| crystal | system | functional | remark | segregation energy from substitutional solution in the NiAl bulk (negative when the solute is bound) [eV] |
|---|---|---|---|---|
| Co at an Al site of the [-111] Σ7 (321) symmetric tilt grain boundary in NiAl with the CsCl structure | substituting on the most open Al site, one solute atom per 0.92 nm² | r²SCAN | not checked against measurements | -0.03 |
| S substituting for Al at the coincidence interface of NiAl(110) with N-terminated wurtzite AlN(000-1) | substituting for Al 1.8 Å from the interface plane, one solute atom per 0.93 nm², matched at 8:11 surface cells, rotated by 12.4°, AlN strained by 3.7% and -2.7% | r²SCAN | not checked against measurements; an idealized interface, with no sites tried inside the AlN; the solute relaxes over 1 Å off that site | -1.33 |